Computed values

Hf2RhAu3 (P4mm) (-0.5% uniaxial strain along [110]) was studied in LAK, where its density of states within about 0.2 eV of the Fermi level equals 0.413 states/eV per atom.
Sb2Se2Te (Cm, #8) was studied in optB86b-vdW, where its computed band gap equals 0.46 eV.
Au3Ag (P-6m2) was studied in DFT (r2SCAN), where its resistivity at 300 K equals 3.4 μΩ cm.
Within hybrid DFT (HSE06), ZrTiGe (Pmm2, #25) is found to have a density of states within about 0.2 eV of the Fermi level of 0.627 states/eV per atom.